Computed values

Within r2SCANh, Ni1 O6 Sb2 Sr1 in R3 (in the SrPdSb2O6 lattice) (remark: doubtful: the k-points may have missed a band edge, or a crossing of bands) is found to have a calculated band gap E_g of 2.07 eV. Within optB88-vdW, B4 Mo3 Pt1 in Pmmm (ε_[100] = +0.5%, uniaxial) is found to have a near-Fermi-level density of states (DOS, window half-width ≈ 0.2 eV) of 0.493 states/eV per atom. 51R-carborundum in R3m (+3.6% strain along [0001], no Poisson relaxation) was studied in GGA-PBEsol (remark: doubtful), where its electron effective mass m* equals 0.50 m0. When unstrained SiC (α, wurtzite, P63mc) is measured, the electron mass is 0.6 m_e. Br1 La1 Ni1 O6 in P312 (in the LaNiO6I lattice) was studied in HSE06 hybrid DFT, where its average nearest-neighbor distance equals 1.901 Å and its average of the 6 shortest interatomic distances from the Br site equals 1.791 Å. Within PET-OMat-S (machine-learned potential), Al7NSb6 in I-4m2 (remark: without LO-TO splitting) is found to have a highest-frequency Γ mode without LO–TO splitting of 371 cm⁻¹. Within HSEsol, zirconium orthogermanate in I41/a (biaxially strained by -0.5% in the (001) plane) is found to have a calculated direct band gap of 5.910 eV. Within SevenNet-0 (machine-learned potential), CrMo4Ni in P3m1 (remark: without LO-TO splitting) is found to have a highest-frequency Γ mode without LO–TO splitting of 263 cm⁻¹. Al1 La1 O6 Sc1 Y1 in R3 (biaxially strained by +0.8% in the (0001) plane) was studied in GGA-PBEsol, where its perpendicular strain ε_⊥ along the (0001) normal equals -0.544 %. Within r2SCAN+rVV10, Mo2VSe2Te4 in P3m1 is found to have a formation enthalpy of -0.46 eV/atom. Within PET-MAD-S 1.6 (machine-learned potential), CuNbO3 in C2/m (+1.5% uniaxial strain along [001], other dimensions held) is found to have an elastic strain energy of 1.695 meV atom⁻¹ and a uniaxial stress (tension positive) of 2.716 GPa. Cd1 Se2 Sn1 in P3m1 was studied in GGA-PBEsol, where its electron effective mass m* equals 0.21 m0. Within PET-OMAD-S (machine-learned potential), Ag4 Cd1 La5 in P4/mmm is found to have an atomic volume of 27.1 Å³ per atom. Within GGA-PBEsol, lanthanum lutetium oxide in P3m1 is found to have a bulk modulus K of 136 GPa. Fe1 P1 Se1 in Immm was studied in HSE06 hybrid DFT, where its net magnetic moment μ equals 0.91 μ_B/atom. Na1 P2 Tl1 Zn2 in P-3m1 was studied in GGA-PBEsol, where its atomic volume equals 21.4 Å³ per atom. Within MACE-MPA-0 (machine-learned potential), Al3 O2 Sc9 in P-3m1 is found to have a lowest Γ-point phonon frequency excluding acoustic modes (imaginary reported as negative) of 75.27 cm⁻¹.